Simulation summary

BaAu3Si (P21/m), Sn substituting for Si, 1 in 6 by MS-PBEl → DOS within ~0.4 eV of E_F 0.363 states/eV per atom
Ni₆PtGe₄ (P3m1), indium-for-germanium substitution (site 1 of 4), 1 in 12 by r²SCAN → DOS within ~0.4 eV of E_F 0.531 states/eV per atom
WPt₅ (Cmmm), neutral vacancy on the platinum sublattice (site 1 of 3), 36-atom cell by GGA-PBEsol → DOS within ~0.4 eV of E_F 0.841 states/eV per atom
Pd₄CuAgSn₈ (C2/m) by BLYP → DOS within ~0.4 eV of E_F 0.384 states/eV per atom
CaScSb (P4/nmm) by GGA-PBEsol → DOS within ~0.4 eV of E_F 1.017 states/eV per atom
A15 trichromium silicide by HSE → DOS within ~0.4 eV of E_F 0.473 states/eV per atom
Nb5Fe4Si4 (I4/m), neutral Nb-on-Si antisite, 26-atom cell by r²SCAN → DOS within ~0.4 eV of E_F 0.706 states/eV per atom
Ti₄WC₄N (R-3m) by r2SCAN+SOC → DOS within ~0.4 eV of E_F 0.307 states/eV per atom
SrPd2GeP (I4mm), neutral Ge vacancy, 25-atom cell by GGA-PBEsol → DOS within ~0.4 eV of E_F 0.438 states/eV per atom
Co2ZrSi2 (I4/mmm), Zn substituting for Zr, 1 in 5 by HSE → DOS within ~0.4 eV of E_F 0.276 states/eV per atom
Ti₄Zn (I4/mmm) by MS-PBEl → DOS within ~0.4 eV of E_F 1.175 states/eV per atom
SnGe (P-4m2), Sb substituting for Ge (next to 2 Ge and 2 Sn), 1 in 16 by HSE → DOS within ~0.4 eV of E_F 0.124 states/eV per atom
Li2BaCd2Ge2 (R-3m), In substituting for Ge, 1 in 8 by r²SCAN → DOS within ~0.4 eV of E_F 0.268 states/eV per atom
Cu2C3S3 (P-1) by HSE (remark: doubtful: the average over energy may be far from the value at the Fermi level itself, and can even change the other way) → DOS within ~0.4 eV of E_F 0.111 states/eV per atom
In₃GaN₂As₂ (Amm2), neutral vacancy on the arsenic sublattice, 32-atom cell by DFT-LDA → DOS within ~0.4 eV of E_F 0.196 states/eV per atom
Sc3IrGa5 (P31m), neutral Ga vacancy (12-fold site), 27-atom cell by r²SCAN → DOS within ~0.4 eV of E_F 0.403 states/eV per atom
Ca₂MgZn₃ (P6₃/mmc), neutral antisite zinc on the calcium sublattice, 36-atom cell by r2SCAN+D3(BJ)-ATM → DOS within ~0.4 eV of E_F 0.486 states/eV per atom
C15 TiCr₂, zirconium-for-chromium substitution, 1 in 16 by r2SCAN+rVV10 → DOS within ~0.4 eV of E_F 0.716 states/eV per atom
Cr₂Ir (Fd-3m) by GGA-PBEsol → DOS within ~0.4 eV of E_F 0.811 states/eV per atom
WV₃SeTe₇ (R3m) by rVV10 → DOS within ~0.4 eV of E_F 0.473 states/eV per atom, spin polarisation near the Fermi level -10.71 %, largest single-site spin moment (m_max) 1.021 Bohr magnetons
TaWSe₃Te (Imm2) by DFT-LDA → DOS within ~0.4 eV of E_F 0.440 states/eV per atom
Hf₃N (P6₃22), neutral vacancy on the nitrogen sublattice, 24-atom cell by HSE → DOS within ~0.4 eV of E_F 0.375 states/eV per atom
Ba6Au3Cu9Zn2As10 (P2), far pair by HSE → DOS within ~0.4 eV of E_F 0.195 states/eV per atom
Nb₆PtAg (Pm-3), nickel-for-platinum substitution, 1 in 4 by WC → DOS within ~0.4 eV of E_F 1.073 states/eV per atom
HfTa4C2N2 (C2/m) by SG4 → DOS within ~0.4 eV of E_F 0.390 states/eV per atom, mixing energy relative to HfTa₄N₄ and HfTa₄C₄ in the I4/m structure -2.880 meV per atom
InGa₂B₂Sb₅ (Cm), neutral antisite antimony on the boron sublattice (site 2 of 2), 30-atom cell by HSE → DOS within ~0.4 eV of E_F 0.123 states/eV per atom
MnPd₂Ga (P4/mmm) by GGA-PBEsol → DOS within ~0.4 eV of E_F 0.514 states/eV per atom, spin polarisation near the Fermi level -59.70 %, largest single-site spin moment (m_max) 3.849 Bohr magnetons
Sc₄RhNi₂Zn (R-3m), indium-for-zinc substitution, 1 in 4 by r²SCAN → DOS within ~0.4 eV of E_F 0.619 states/eV per atom
Pt2Ag (P3), neutral Ag vacancy (next to 5 Ag and 7 Pt), 36-atom cell by HISS → DOS within ~0.4 eV of E_F 0.504 states/eV per atom
HfPdGe (P6₃mc), tin-for-germanium substitution, 1 in 12 by GGA-PBEsol → DOS within ~0.4 eV of E_F 0.266 states/eV per atom
In₂Sb₂Ga₂Te₉ (C2/m) by SOGGA → DOS within ~0.4 eV of E_F 0.329 states/eV per atom
titanium(III) oxide (Immm), phosphorus-for-oxygen substitution (site 1 of 2), 1 in 27 by GGA-PBEsol → DOS within ~0.4 eV of E_F 0.477 states/eV per atom